Computed values

- conversion of adsorbed Rh(acac)3 into adsorbed Rh(CH3C(O)CHC(CH2)O)(acac)2 plus adsorbed H on Rh(211) covered beforehand with 0.6 CH3 per nm², 1.78 nm² cell, acac: acetylacetonate: rev-vdW-DF2 length of the breaking C-H bond in the transition state 1.43 angstrom, magnitude of the TS imaginary frequency with the slab atoms held fixed 684 cm⁻¹, total net Bader charge of the adsorbed species in the TS geometry -0.52 e, zero-point energy contribution to the forward activation barrier -0.20 eV
- dissociation of aqueous [Ga(C10H13N2O8)(H2O)] into [Ga(C10H12N2O8)]⁻, H⁺ and H2O, ligand, in any protonation state: ethylenediaminetetraacetate: r²SCAN-D4/SMD//B3LYP-D4 with 12 explicit outer waters (remark: the same calculation in ωB97M-V/SMD missed its lab check; the method's mean absolute error on like measurements is 2.6 log units; a structure keeps a stray imaginary mode) pKa (25 °C) 2.5
- tetragonal Ti2CN [I4_1/amd, tetragonal], zinc diffusion by exchange with a vacancy, atomically ordered alloy, impurity substituting for titanium and paired with a vacant titanium site: r²SCAN (remark: not checked against measurements; activation energies built on it missed their lab check) activation energy for migration in three dimensions 3.86 eV, highest saddle-point energy for solute jumps, relative to the most stable solute–vacancy pair 1.05 eV
- (2×1)-reconstructed Ge(100) surface with each dimer capped by one OH and one H and all OH on the same side of the row, band of the O-H stretch of weakly hydrogen-bonded OH bonded to Ge (one mode per cell) at the reacting site after the step O-H* + HfCl4 → O-HfCl3* + HCl, supercell cross-section 1.3 nm²: rev-vdW-DF2 (remark: the product may have lower forms) wave number (harmonic) 3514 cm⁻¹
- transition state no. 3 for the aqueous cleavage of the V-O bond in the VO(OH)2-OVO(OH)2 cluster model of V2O5 by H2O2 (O-O bond not cleaved), 3 further explicit waters, etchant at 1 mol/L, a path on which the metal first binds the new group; at this point: H transfer: ωB97M-V/SMD//B3LYP-D4 Wiberg bond index of the V–O bond to the leaving group 0.77, q_IAO(central V) 1.46 e, intrinsic atomic orbital (IAO) charge of the departing oxygen -0.76 e
- ordered Hf0.5Zr0.5O2 [Pc, monoclinic], complex formed by zirconium-site aluminum and oxygen-site nitrogen (Al_Zr–N_O), polar orthorhombic phase, Hf and Zr in alternate (001) planes, charge -1, spin 1/2, on the O site with 1 Hf and 2 Zr at a mean 2.11 Å, about C1 symmetry, nucleus: O with 1 Al at 2.01 Å, 1 Zr at 2.01 Å and 1 Hf at 2.12 Å, 2.64 Å from the atom with the most spin: PBEsol on HSE06 geometries isotropic hyperfine parameter a for ¹⁷O -6.71 MHz, ¹⁷O dipolar hyperfine coupling T (A∥ = a_iso + 2T) -5.72 MHz, eQV_zz/h at the ¹⁷O nucleus -1.37 MHz, ∫(ρ↑ − ρ↓) dV over the atom's Voronoi cell 0.035 electrons
- chlorine-doped γ-InSe, R3m, with Cl substituting for 3.12% of the Se atoms (5.3×10²⁰ /cm³), bulk layered crystal, charge-neutral dopants in a periodic supercell, site adjacent to 3 In (upper half of its layer in z), lattice of the undoped host from r2SCAN+rVV10, spin-orbit omitted: r²SCAN on r²SCAN+rVV10 geometries (remark: not checked against measurements; the sampled k-points may miss some valleys) Fermi level position above the CBM (pristine host, same electron density, compensating jellium) 0.770 eV
- gaseous GaMe2(CF3), name: dimethyl(trifluoromethyl)gallium: binary-encounter-Bethe (BEB) theory on G0W0 levels//ωB97X-D3(BJ) (remark: not checked against measurements) total electron-impact ionization cross section Q_ion(100 eV) 14.2 Å², total electron-impact ionization cross section Q_ion(200 eV) 12.2 Å², total electron-impact ionization cross section Q_ion(500 eV) 7.85 Å², total electron-impact ionization cross section Q_ion(1000 eV) 4.98 Å²